Compound	Space group	Functional	Result
orthorhombic iron gallium nitride FeGa2N3	Cmc2_1, orthorhombic	r2SCAN meta-GGA	energy of formation -0.45 eV/atom
monoclinic VO(AsO4)	Cc, monoclinic	r2SCAN+U	net moment 0.00 μB/atom